PBEsol predicts that monoclinic N4 V1 W3 (Pm) has a DOS near EF (about ±0.2 eV) of 0.591 states/eV per atom, a modulus of rigidity (Hill average) of 65.43 GPa, an E_Hill of 182.2 GPa, a VRH Poisson's ratio of 0.392, a polycrystalline longitudinal sound velocity of 5.521 km/s and a polycrystalline transverse sound velocity of 2.326 km/s. r2SCAN predicts that tetragonal Al2 Mo2 Ti1 (P4/mbm) has a DOS near EF (about ±0.2 eV) of 0.317 states/eV per atom. HSE06 gives W6PtAg (Pm-3) (on the lattice of Nb6PtAg) a DOS near EF (about ±0.2 eV) of 0.768 states/eV per atom. PBEsol gives WNbCu3Al3 (P4mm) a DOS near EF (about ±0.2 eV) of 0.623 states/eV per atom, a modulus of rigidity (Hill average) of 68.59 GPa, an E_Hill of 179.6 GPa, an elastic stiffness c11 of 210.7 GPa, an elastic stiffness c12 of 148.6 GPa and an elastic stiffness c13 of 120.8 GPa.